Computed values

r2SCAN ΔSCF on r2SCAN+rVV10 geometries predicts that a surface Ni atom (bonded to 3 Si, and to N of the adsorbate; level with the adsorbate-free surface's top heavy atom) beside intact adsorbed NO on bare NiSi(010), in the setting Pnma, whose b is the shortest axis (coverage 0.89 per nm²) (remark: its lab check passed, but had no case like this; the thin slab distorts; the surface is metastable, as it has a lower form; at best metastable, as a reacted form is lower) has a nickel 2p3/2 core-electron binding energy shift (ΔCEBE) from the same level in the substrate of -1.05 eV, a Ni 2p3/2 BE shift from the substrate line (initial-state part only) of -0.83 eV and a final-state contribution to the Ni 2p3/2 core-level shift relative to the substrate peak of -0.22 eV.